Calculations on tetragonal C20H8O6 [I41md, #109] with r2SCAN+rVV10 yield an effective mass of holes in the a–b plane of 4.2 m_0 and an effective mass of holes in the c direction of 8.2 m_0.